r2SCAN+rVV10 on rescaled r2SCAN geometries gives N migration by the interstitial mechanism in Pd (Fm-3m) (remark: the same calculation in r2SCAN missed its lab check on diffusivities; run without spin, though r2SCAN would give the crystal moments) a migration barrier for 3D diffusion without ZPE correction of 0.99 eV and a 3D diffusion barrier with r2SCAN zero-point correction of 0.99 eV.